Calculated properties

formula & space group & functional & bulk modulus K [GPa] & experiment \\
\hline
PdCrTi2 & Fm-3m & r²SCAN & 177 & - \\
TiCaO3 & R-3 & r2SCAN+rVV10 & 154 & TiCaO3 (Pnma): bulk modulus = 176 GPa \\
GdPdZn & P-62m & r2SCAN+rVV10 & 98 & - \\
Sr5Ge3 & I4/mcm & r²SCAN & 32 & - \\
CsZn4B3O9 & P2/c & r²SCAN & 72 & - \\
Sr23YZr4O32 & Cmmm & r²SCAN & 89 & - \\
Pb3P2O8 & C2/c & r²SCAN & 42 & Pb3P2O8 (trigonal high-pressure phase, R-3m): bulk modulus = 43.93 GPa (298 K, fit to data at 1.8-6 GPa, extrapolated to zero pressure, compression) \\
CdZr2 & I4/mmm & r²SCAN & 86 & - \\